Task: estimate the PBEsol result for Si: the Si(001) surface with 1 B, 4 P and 1 H added, structure 4c5c32.
Answer: energy referenced to the starting point -3.51 eV